Simulation summary

Task: estimate the r2SCAN on HSE06 geometries result for Te on As's site next to a vacancy of Ga in zinc-blende GaAs (F-43m) (charge -1, spin 1/2, about Cs symmetry, nucleus: Te with 3 Ga at 2.63 to 2.65 Å, part of the defect, 3.71 Å from the atom with the most spin) (remark: sensitive to the k-mesh).
Answer: net spin on the atom (in its Voronoi cell) 0.008 electrons

Q: What does rev-vdW-DF2 give for the band of the As-H stretch of AsH2 bonded to Si (the higher in wavenumber of 2 such; one mode per cell) at the reacting site after the step AsH3(g) → AsH2* + H* (at the two atoms of one dimer (bare Si and bare Sn)) on bare Si(001)-2×1 (2.4 nm² surface cell) (remark: the product may have lower forms)?
A: The mean length of the stretching bonds is 1.540 Å.

Task: estimate the HSE06 result for C on Si's site next to Ga on Si's site in 4H-SiC (P63mc) (in its lowest form at each charge) (remark: not checked against measurements).
Answer: relaxation volume (charge 0) -5.7 Å³, slope of the formation energy with tensile biaxial strain in the (001) plane (charge 0) 180 meV/%, slope of the formation energy with tensile strain under uniaxial stress along [100] (charge 0, minimum over orientations) 30 meV/% and slope of the formation energy with tensile strain under uniaxial stress along [100] (charge 0, maximum over orientations) 91 meV/%

Task: estimate the LAK on r2SCAN geometries result for an O atom (bonded to 1 In and 2 Ga; 3.49 Å from the defect) at an O vacancy holding one H (charge -1; as H on metal; the missing O was bonded to 2 Ga and 1 Zn; nearest metals Zn at 1.6 Å, Ga at 1.7 Å, Ga at 1.9 Å, Ga at 3.2 Å and Ga at 3.2 Å) in amorphous In-Ga-Zn oxide (In:Ga:Zn = 1:4:1) (remark: such values missed their lab check; a learned potential made the glass; metals trap two of the electrons, and in HSE06 such forms are almost never as stable as charge +1).
Answer: quadrupole coupling C_Q of ¹⁷O 4.04 MHz

Task: estimate the BEEF-vdW on rev-vdW-DF2 geometries result for an ordered monolayer of the phosphonic acid C7H9O3P (R-PO(OH)2 → RPO3H* + ½ H2, R = benzyl) on clean Au(111) (areal density 4.58 nm⁻², 2-molecule supercell) (remark: this kind of calculation missed its lab check; such changes were mostly too negative; without the herringbone reconstruction).
Answer: change in work function on coating -0.04 eV

Task: estimate the ωB97X-D3(BJ) result for the homogeneous gas reaction in which WO2Cl2 and BBr3 swap ligands to yield WO2BrCl and BBr2Cl.
Answer: W-Br distance (new bond in the first product) 2.39 Å, W-Br Mayer bond order (new bond in the first product) 1.09, Hirshfeld charge on the W in the first product 0.75 e, B-Cl distance (new bond in the second product) 1.73 Å, B-Cl Mayer bond order (new bond in the second product) 1.36 and Hirshfeld charge on the B in the second product 0.11 e

Q: What does r²SCAN give for the P_Si–P_Si pair in β-Si3N4 (total spin moment of 1 μB in the +1 charge state and 0 μB in the 0 charge state, with a metastable structure in the 0 charge state) (remark: one charge is never the lowest (negative U); such values missed their lab check)?
A: The relaxation energy (charge +1, from the geometry of charge 0) is 1.43 eV, the Huang Rhys factor (charge +1, from the geometry of charge 0) is 32, the effective phonon energy (charge +1, along the +1/0 configuration coordinate) is 40 meV, the relaxation energy (charge 0, from the geometry of charge +1) is 1.36 eV, the Huang Rhys factor (charge 0, from the geometry of charge +1) is 30 and the effective phonon energy (charge 0, along the +1/0 configuration coordinate) is 40 meV.

Task: estimate the optB86b-vdW result for In2Te3 bilayer (α-In2Se3 type) with the upper layer fourfold side down on the lower layer fourfold side up, sliding from AcBbA BcCaB to AcBbA CaAbC (stacking listed bottom to top, anions in uppercase) (remark: not checked against measurements; a layer's own planes slip at some shifts, so it may keep its form only by symmetry).
Answer: lattice constant (fixed at the lone layer's) 4.336 Å, change in the electrostatic potential step (vacuum above minus below) 86.5 mV and switchable 2D polarization (half the magnitude of the change in the vertical dipole per area) 0.383 pC/m

Task: estimate the optB88-vdW//rev-vdW-DF2 result for the reaction AlCl4* → AlCl3* + Cl* on Al/Ru-terminated RuAl(110) (remark: the same calculation in rev-vdW-DF2 missed its lab check).
Answer: activation barrier from the adsorbed reactant 0.29 eV

Q: What does GGA-PBEsol give for the band of the rock of CH3 bonded to Si (mixed with the antisymmetric Si-C stretch of CH3 bonded to Si; the 3rd highest in wavenumber of 3 such; 2 modes per cell) at the reacting site before the step O-SiMe3* + AlMe3 → O-AlMe2* + SiMe4 (earlier: SiMe3(NMe2) binds at O-H and loses NMe2 as HNMe2) on hydroxylated α-Al2O3(0001) surface with 15.3 bridging OH groups per nm² (1.4 nm² surface cell) (remark: not checked against measurements; rough, from few k-points)?
A: The infrared intensity (per cell, summed over both in-plane directions) is 31 km/mol.

Q: What does r2SCAN+rVV10 give for a surface O atom (bonded to H and Si, and to Mn of the adsorbate; level with the adsorbate-free surface's top heavy atom) beside the adsorbed product of the step O-Mn(EtCp)* + H2S → O-Mn(SH)* + EtCpH (earlier: Mn(EtCp)2 binds at O-H and loses EtCp as EtCpH) on silanol-terminated SiO2 (α-cristobalite, (101) face) with 4.9 single ≡Si–OH sites per nm² (θ = 0.61 nm⁻²) (remark: the product may have lower forms)?
A: The bond length O-H is 0.97 Å, the bond length O-Si is 1.64 Å and the bond length O-Mn (to the adsorbate) is 2.39 Å.

Task: estimate the HISS result for V_O with added F near the a-HfO2/a-SiO2 interface (model 2) (0.3 angstroms inside the HfO2 (amorphous) from interface 1) (remark: one site in one model; shallow levels aren't counted).
Answer: stable charge across the gap of amorphous HfO2 1 e

Task: estimate the r2SCAN+rVV10 with HSE06 band edges result for Te_Se in cristobalite-like GeSe2 (I-42d, no. 122) (remark: may be too deep).
Answer: transition level above valence band (0/-2) 2.03 eV and transition level below conduction band (0/-2) 0.35 eV

Q: What does harmonic transition-state theory on r2SCAN+rVV10//rev-vdW-DF2 give for the reaction RhCp(CO)2* → Rh(CO)2* + (Cp)* on Rh(211) precovered with 11.2 H per nm² (supercell area of 1.78 nm²) (remark: the same calculation in rev-vdW-DF2 missed its lab check on clean surfaces' barriers; an adsorbate's ring lies on the surface, and has nearly left its metal; only an estimate, as no saddle converged; the slab's lower magnetic state isn't used; may be too fast, as any rise to the separated fragments isn't counted)?
A: The log10 of the forward rate constant in s⁻¹ (200 °C) is 4.8, the log10 of the forward rate constant in s⁻¹ (300 °C) is 6.3 and the log10 of the forward rate constant in s⁻¹ (400 °C) is 7.3.

Q: What does rev-vdW-DF2 with HSE06 band edges give for Au_i in ferroelectric LiNbO3 (R3c, no. 161) (μ_i = μ_i(pure element) for every species) (remark: a lower state may be missing; the guest may have taken a host atom's site; not checked against measurements)?
A: The formation energy with Fermi level in mid gap is 3.31 eV and the most stable charge with Fermi level in mid gap is 1 e.

Q: What does r2SCAN-D4/SMD//B3LYP-D4 give for the aqueous-phase reaction of HF with SiH(SiH3)2-SiH3 (Si cluster model) that breaks the Si-Si bond (direct mechanism with no adduct intermediate, 2 additional explicit waters, etchant concentration 1 mol/L) (remark: this method missed its lab check; the change with temperature is unreliable)?
A: The log10 of the Eyring rate per bond in s⁻¹ (80 °C, 1 mol/L of etchant) is -8.1.